First-principles data

MgCdZn$_{2}$Se$_{2}$S$_{2}$ [C2]
functional: hybrid DFT (HSE06)
formation energy: -1.01 eV/atom

PdPt2Cu [P4/mmm]
functional: rev-vdW-DF2
calculated bandgap energy: 0.00 eV

strontium monoaluminate [C2], under biaxial strain of -1.5% in the (010) plane
functional: DFT (r2SCAN)
low-frequency dielectric constant: 11.2

cubic spinel zinc orthogermanate
functional: hybrid DFT (HSE06)
formation energy: -1.63 eV/atom

Ba$_{2}$Nb$_{2}$O$_{7}$ [C2/m], -1.5% [010] uniaxial strain
functional: DFT (PBEsol)
calculated smallest direct gap: 4.379 eV

Ir$_{2}$AuZn$_{4}$ [Cmmm]
functional: SevenNet-l3i5 (machine-learned potential)
formation energy: -0.24 eV/atom

Ti$_{3}$Co$_{2}$Ir$_{3}$ [P-62m]
functional: DFT (r2SCAN)
remark: without LO-TO splitting
highest Γ-point phonon frequency: 286 1/cm

In$_{4}$GaPAs$_{4}$ [Imm2], -2.4% [010] uniaxial strain
functional: HISS
calculated bandgap energy: 1.03 eV

B2 cobalt monoaluminide [Pm-3m]
functional: hybrid DFT (HSE06)
mean atomic volume: 11.1 Å3/atom

YCu4Ag [F-43m]
functional: DFT (r2SCAN)
electron-phonon resistivity at 300 K: 28.0 μΩ-cm

Lu2CN2O2 [P-3m1]
functional: DFT (PBEsol)
low-frequency dielectric constant: 11.6

tantalum(V) oxide [Pmmn], pressure: 10 GPa
functional: BEEF-vdW
calculated bandgap energy: 2.47 eV
expt.: Ta2O5 (phase not stated) at ambient pressure: band gap = 4.0 eV